[r²SCAN+rVV10] Cs2NiI6 (Fm-3m): formation energy = -0.85 eV/atom
[r²SCAN] Fe2Co4GaAs (P4/mmm, #123): formation energy = -0.19 eV/atom
[r²SCAN] La4RhGe2 (I-42d, #122): formation energy = -0.84 eV/atom
[r²SCAN+rVV10] K2HfCl6 (I4/m): formation energy = -2.32 eV/atom [expt.: K2HfCl6 (Fm-3m): formation enthalpy -1957 kJ/mol (298 K)]
[PBE] CeScSbH (I4/mmm, #139): formation energy = -0.76 eV/atom
[r²SCAN+U] MnFeCrTcO6 (R3): formation energy = -1.94 eV/atom
[PBE] NbB6 (Pm-3m), no spin: formation energy = 0.41 eV/atom
[r²SCAN] potassium metaphosphate (KPO3) (Pbcm, #57): formation energy = -2.42 eV/atom [expt.: KPO3 (monoclinic, P21/c): formation enthalpy -1246 kJ/mol, or -2.583 eV/atom]
[r²SCAN] Co3Fe3O6(BO3)2 (P21/m): formation energy = -1.70 eV/atom
[r²SCAN+rVV10] Pb3Mg3HfO6(SO4)2 (P321, #150): formation energy = -2.18 eV/atom
[PBE] stannite-type CuMn2InSe4: formation energy = -0.43 eV/atom
[r²SCAN+rVV10] KMnHO (Cc): formation energy = -1.10 eV/atom
[r²SCAN] KNa2Cu3P2 (R-3m, #166): formation energy = -0.44 eV/atom
[r²SCAN+U] NiCoPt2O6 (R3, #146): formation energy = -0.91 eV/atom
[r²SCAN] PaOF3 (C2/c): formation energy = -3.96 eV/atom
[PBE] CsLiAu2 (I-4m2, #119): formation energy = -0.21 eV/atom